CuC₄N₂H₄Cl₂ (C2/m) (external pressure of 3 GPa) was studied in r2SCAN+D3(BJ), where its lowest ω_opt(Γ) (< 0 if imaginary) equals 108.9 cm⁻¹.
Within HSE06, AuBiS2 (R-3m) is found to have a lowest ω_opt(Γ) (< 0 if imaginary) of 36.94 cm⁻¹.
potassium lithium copper bromide (KLiCu₂Br₄) (I222) was studied in r2SCAN, where its lowest ω_opt(Γ) (< 0 if imaginary) equals 35.88 cm⁻¹, its direction-averaged optical dielectric constant equals 3.316 and its directionally averaged long-wavelength refractive index equals 1.821.
Within PET-OMat-S (machine-learned potential), hcp elemental iron (P6₃/mmc) (sheared by +0.75% between the [0001] and [11̄00] axes) is found to have a lowest ω_opt(Γ) (< 0 if imaginary) of 253.0 cm⁻¹.
In₂Al₂P₃As (P4̄m2) (+1.5% uniaxial deformation along [110]) was studied in HSE06, where its lowest ω_opt(Γ) (< 0 if imaginary) equals 55.81 cm⁻¹.
Within optB88-vdW, Cd₂Ag₃ intermetallic (Immm) is found to have a lowest ω_opt(Γ) (< 0 if imaginary) of 55.98 cm⁻¹.
Hf₂SnTe₃H₆ (Cm) was studied in PBEsol, where its lowest ω_opt(Γ) (< 0 if imaginary) equals 41.72 cm⁻¹.
Within optB88-vdW, Ag₂AsS₃ (Imm2) is found to have a lowest ω_opt(Γ) (< 0 if imaginary) of 36.55 cm⁻¹.
L12 Pd3Sn (Pm-3m) (+3% biaxial strain in the (110) plane, other dimensions held) was studied in PBEsol, where its lowest ω_opt(Γ) (< 0 if imaginary) equals 89.66 cm⁻¹.
Be₂Zn₃Se₄Te (R3m) (-3% biaxial strain parallel to (112̄0)) was studied in r2SCAN, where its lowest ω_opt(Γ) (< 0 if imaginary) equals 39.68 cm⁻¹.
Within LDA, perovskite Ti₃AlC is found to have a lowest ω_opt(Γ) (< 0 if imaginary) of 226.3 cm⁻¹.
FeNi5 (Cmmm) (on the lattice of PdNi5) was studied in MACE-MPA-0 (machine-learned potential), where its lowest ω_opt(Γ) (< 0 if imaginary) equals 144.9 cm⁻¹.